Calculated properties

Within r2SCAN+U, Cr2ReO6 in P42/mnm is found to have a net magnetization of 0.78 Bohr magnetons per atom.